DFT results

- La2RhAu (space group #38): r²SCAN E_f -0.84 eV atom⁻¹
- KAg2CuO2 (space group #139): HSE06 (remark: doubtful: it includes the strain energy of another functional's geometry) E_f -0.38 eV atom⁻¹
- ordered Zr0.5Ti0.5Si2 (space group #12): r²SCAN E_f -0.31 eV atom⁻¹
- ordered Ba0.5Ca0.5LiP (space group #164): LDA (remark: doubtful: it includes the strain energy of another functional's geometry) E_f -1.04 eV atom⁻¹
- PbCd3Se2S2 (space group #5): SevenNet-0+D3(BJ) (machine-learned potential) E_f -0.56 eV atom⁻¹
- In2Ga5AlP8 (space group P3m1): optB88-vdW (remark: doubtful: it includes the strain energy of another functional's geometry) E_f -0.38 eV atom⁻¹
- ordered Ca2SnSe0.5S3.5 (space group #6): SCAN+rVV10 (remark: doubtful: it includes the strain energy of another functional's geometry) E_f -1.62 eV atom⁻¹
- AgZn2GaTe4 (space group I-42m): SG4 E_f -0.27 eV atom⁻¹
- Pb5Au2O8 (space group #139): r²SCAN E_f -0.80 eV atom⁻¹
- NiFe3 (space group #47): r²SCAN E_f 0.03 eV atom⁻¹
- K2AlTlI6 (space group #146): r²SCAN E_f -1.22 eV atom⁻¹
- ordered In0.6Ga0.2Al0.2As (space group #44): PET-OMAD-S (machine-learned potential) E_f -0.25 eV atom⁻¹
- AuCu4In2Sn (space group #25): PET-OMAD-S (machine-learned potential) E_f 0.05 eV atom⁻¹
- Pb4SnTe5 (space group #12): r²SCAN E_f -0.46 eV atom⁻¹
- La2Co2PbSi (space group #99): LDA (remark: doubtful: it includes the strain energy of another functional's geometry) E_f -0.37 eV atom⁻¹
- MoAlSi (space group Fdd2): SOGGA E_f -0.49 eV atom⁻¹